First-principles data

[PBEsol] CoMn4Ti5 (P4/mmm), (110) facet, thickness t = 4.2 Å (remark: doubtful): spin polarisation near the Fermi level = -33.18 %
[HSE06] Hf2MnIr (P4/mmm), (110) surface, 9.0 Å film: spin polarisation near the Fermi level = -14.08 %, largest spin moment on one atom = 4.196 μB
[PBEsol] Ba3Cr2O8 (R-3m), Ca substituting for Ba (6-fold site), 1 in 6: spin polarisation near the Fermi level = 98.04 %, net spin moment of the cell = 4 μB, largest spin moment on one atom = 0.767 μB
[PBEsol] Ni5Cu7 (P3m1), Pd substituting for Cu (site 1 of 7), 4.76% Pd (remark: doubtful): spin polarisation near the Fermi level = -37.69 %, net spin moment of the cell = 6.377 μB
[r2SCAN] L12 Cu3Pd (Pm-3m), Cr_Cu defect, on 1 of 24 sublattice sites (remark: doubtful): spin polarisation near the Fermi level = 15.17 %, net spin moment of the cell = 3.792 μB, largest spin moment on one atom = 3.487 μB
[PBEsol] AlFe2 (I4_1/amd), (110) facet, thickness t = 3.8 Å (remark: doubtful): spin polarisation near the Fermi level = -44.51 %
[PBEsol] Hf6AgSb2, (10-10) film, about 13 Å thick (on the ordered crystal's own axes), with Ti for the outermost Hf: spin polarisation near the Fermi level = 11.67 %
[r²SCAN+D3(BJ)] A-site-ordered perovskite V4Cu3AgO12, neutral vanadium-on-copper antisite defect, 40 atoms per supercell: spin polarisation near the Fermi level = 95.27 %, net spin moment of the cell = 4 μB, largest spin moment on one atom = 1.110 μB
[r2SCAN] GaCo2Fe (Fm-3m), (110) facet, thickness t = 8.0 Å (remark: doubtful): spin polarisation near the Fermi level = -30.07 %
[r²SCAN+rVV10] rhombohedral NiLaO3, Fe_Ni defect, on 1 of 8 sublattice sites: spin polarisation near the Fermi level = 89.01 %, net spin moment of the cell = 12 μB, largest spin moment on one atom = 3.325 μB
[PBEsol] Co3Y2Ge (P6_3/mmc), (10-10) facet, thickness t = 4.5 Å (remark: doubtful): spin polarisation near the Fermi level = -54.13 %
[PBEsol] Er (P6_3/mmc), (10-10) facet, thickness t = 6.1 Å: spin polarisation near the Fermi level = -76.92 %, largest spin moment on one atom = 2.512 μB
[LDA] FeSi (Pm-3m), Ag substituting for Fe, 12.5% Ag: spin polarisation near the Fermi level = 11.83 %, net spin moment of the cell = 0.916 μB, largest spin moment on one atom = 0.504 μB
[SOGGA] VHf2Ba3O9 (P-3m1), neutral interstitial vanadium, 30 atoms per supercell: spin polarisation near the Fermi level = 77.72 %, net spin moment of the cell = 6.634 μB, largest spin moment on one atom = 2.445 μB
[HSE06] Sn6Au2Mn (Immm), (001) facet, thickness t = 14.3 Å: spin polarisation near the Fermi level = 1.18 %, largest spin moment on one atom = 3.841 μB
[LDA] SnVSSe3 (Pm), two-dimensional crystal, 2 ML (remark: doubtful): spin polarisation near the Fermi level = 51.79 %
[r²SCAN+rVV10] HfCoNiGa (F-43m), (110) surface, 4.2 Å film: spin polarisation near the Fermi level = 9.85 %, largest spin moment on one atom = 1.239 μB
[r2SCAN] Al2PtCo2Mo3 (Pm), Al_Mo^0 defect (site 3 of 3), 32 atoms per supercell: spin polarisation near the Fermi level = -14.22 %, largest spin moment on one atom = 1.880 μB
[PBEsol] Ti2ScBa3O9 (P-3m1), v_Ba^0 defect (site 1 of 2), 30 atoms per supercell (remark: doubtful): spin polarisation near the Fermi level = -42.09 %, net spin moment of the cell = 3.874 μB
[HSE06] VMo3Se8 (Pmm2), Va_Se^0 defect (site 2 of 4), 24 atoms per supercell: spin polarisation near the Fermi level = -34.98 %, net spin moment of the cell = 1.997 μB, largest spin moment on one atom = 1.568 μB
[r²SCAN+rVV10] Heusler AlCo2Ti (remark: doubtful: the average over energy may be far from the value at the Fermi level itself, and can even change the other way): spin polarisation near the Fermi level = 85.88 %
[r2SCAN] Co3IrNb2 (P6_3/mmc), v_Co^0 defect, 36 atoms per supercell: spin polarisation near the Fermi level = -7.84 %, largest spin moment on one atom = 1.780 μB
[HSE06] ZrTaCo4 (F-43m): spin polarisation near the Fermi level = -7.21 %, largest spin moment on one atom = 1.456 μB
[r²SCAN+rVV10] VMnCsCl6 (P312): spin polarisation near the Fermi level = 100 %, largest spin moment on one atom = 4.502 μB
[r²SCAN+rVV10] bcc Cr, Mn_Cr defect, on 1 of 32 sublattice sites (remark: doubtful): spin polarisation near the Fermi level = 21.50 %, net spin moment of the cell = 0.428 μB, largest spin moment on one atom = 3.204 μB
[r2SCAN] PtFeSc2, (110)-oriented film, approximately 11 Å thick: spin polarisation near the Fermi level = -9.41 %, largest spin moment on one atom = 2.848 μB
[r²SCAN+rVV10] Ca2CoPtN (P4/mmm), neutral Co-on-Pt antisite, 30-atom cell (remark: doubtful): spin polarisation near the Fermi level = -50.80 %, net spin moment of the cell = 5.218 μB, largest spin moment on one atom = 1.956 μB
[r2SCAN] NiCo5PdPt5 (Cm): spin polarisation near the Fermi level = -58.79 %, largest spin moment on one atom = 2.236 μB
[PBEsol] CrInFBr2 (P4/mmm), In_Cr^0 defect, 30 atoms per supercell (remark: doubtful): spin polarisation near the Fermi level = 86.00 %
[r²SCAN+rVV10] Ru5CrSi4 (P4/mmm), v_Cr^0 defect, 40 atoms per supercell (remark: not the ground state): spin polarisation near the Fermi level = 33.88 %, net spin moment of the cell = 5.555 μB, largest spin moment on one atom = 2.388 μB
[r2SCAN] FeCoAs4 (P2/m): spin polarisation near the Fermi level = 14.29 %, largest spin moment on one atom = 0.664 μB
[PBEsol] Al3CoRhIr (P4mm), (110) facet, thickness t = 4.2 Å: spin polarisation near the Fermi level = -37.75 %, largest spin moment on one atom = 0.827 μB